Calculated properties

SbO(AsO₄) in #19 was studied in r2SCAN+rVV10, where its electrons' distance to the next band at their edge equals 2.03 eV, its holes' least distance to the next band, among the states near their edge equals 0.00 eV, its hole mass in the lightest direction equals 2.73 mₑ, its distance from the holes' edge to the other spin's equals 0.00 eV and its holes' distance to the next band at their edge equals 0.00 eV.
Within r2SCAN+U with independent particles and HSE06's gap, at 589 nm, ordered YW₀.₁₂₅Mo₀.₈₇₅O₃ in #1 (gap: HSE06, wavelength: 589, thickness: 500) is found to have a refractive index at 589 nm, if that lies below the direct gap of 2.42 and a birefringence at 589 nm, if that lies below the direct gap of 0.122.
A neutral vacant Ge site in ScGeTe₃ in #162 (under germanium-rich conditions) was studied in r2SCAN+rVV10, where its formation energy equals 1.67 eV.
Within r²SCAN, LiMoN₂ in #160 is found to have a volume of 9.6 Å³/atom.
Within r²SCAN, AgAu2Al6 in P-3m1 is found to have a shear modulus of 38 GPa and a Young's modulus of 103 GPa.
Within r²SCAN, the (001) surface of Pd₂Cu in #139 is found to have a surface energy of 1.70 J/m2.
Ti₁₆Ge₈O₄₇Se in #1 was studied in HSE, where its volume equals 19.7 Å³/atom.
Within r²SCAN, niobia in #59 is found to have a bulk modulus of 160 GPa.
Within HSE, CaGaTaO₅ in #15 (remark: without LO-TO splitting) is found to have a highest zone-center phonon of 921 cm-1.
HfTaCuAl₃ in #160 was studied in r²SCAN, where its shear modulus equals 119 GPa and its Young's modulus equals 284 GPa.
The (011̄2) surface of Li₃AcAs₂ in #164 was studied in r²SCAN, where its surface energy equals 0.68 J/m2.
TlLa8Ga15O36 in Pm was studied in r2SCANh, where its formation energy equals -2.55 eV/atom.
Within r²SCAN, the (131) surface of kagome-staircase nickel orthovanadate is found to have a surface energy of 1.11 J/m2.
Within r²SCAN, the (113) surface of Cr₅B₄ in #131 is found to have a surface energy of 2.73 J/m2.
Within r²SCAN, Hf2Nb3AlGeSi2 in Pnma is found to have a density of 8.59 g/cm³, an energy above competing phases of 28 meV/atom, a cohesive energy of 6.14 eV/atom and a states at Fermi level of 0.25 per eV per atom.
Within RPBE, the (110) surface of ScRhTe in F-43m is found to have an adsorption energy of H by RPBE of -0.16 eV.
Within r2SCAN+U, LaCu₃₁O₄₈ in #146 is found to have a magnetic moment of 0.03 μB/atom.
Within r²SCAN, Ba₄PdPt₃Si₄ in #146 is found to have a density of 7.52 g/cm³, an energy above competing phases of -1 meV/atom, a cohesive energy of 5.01 eV/atom and a states at Fermi level of 0.21 per eV per atom.
Cu₂MgAl₃PS₅ in #81 was studied in r²SCAN, where its density equals 3.03 g/cm³, its energy above competing phases equals 18 meV/atom and its cohesive energy equals 4.24 eV/atom.
Within r²SCAN, MgFeSi2N4 in Pc is found to have a volume of 10.5 Å³/atom.
Within HSE, Cu₂CdGe₃S₈ in #5 is found to have a theoretical band gap of 1.58 eV.
Within r2SCAN+rVV10, CsSeS in #14 is found to have a volume of 34.3 Å³/atom.
BiCd₂Te₄ in #166 was studied in r2SCAN+rVV10, where its density equals 6.29 g/cm³, its energy above competing phases equals 156 meV/atom, its cohesive energy equals 2.39 eV/atom and its states at Fermi level equals 0.72 per eV per atom.
Within r²SCAN, alpha-manganese monosulfide is found to have a shear modulus of 48 GPa and a Young's modulus of 120 GPa.
Within r²SCAN, the (111) surface of ordered Mg₀.₅Cd₀.₅As₂ in #22 (remark: may be polar) is found to have a surface energy of 0.64 J/m2.
Within HSE, Tl₂₃Ga(P₂O₇)₆ in #157 is found to have a theoretical band gap of 2.66 eV.
The (100) surface of PbTeO4 in C2/c was studied in r2SCAN+rVV10, where its semilocal ionisation energy equals 5.49 eV and its semilocal electron affinity equals 3.02 eV.
NiPtSi in #189 was studied in r²SCAN, where its formation energy equals -0.62 eV/atom.
HgAl₂GeAs₄ in #31 was studied in r2SCAN+rVV10, where its theoretical band gap equals 0.98 eV.
The (100) surface of HgAl2S4 in I-4 was studied in r²SCAN, where its ionization potential equals 6.68 eV.
Within r2SCAN+rVV10, Cs₂La₆Te₉ in #193 is found to have a shear modulus of 14 GPa and a Young's modulus of 36 GPa.
The (001) surface of V₅S₆ in #12 was studied in r²SCAN, where its ionization potential equals 5.10 eV.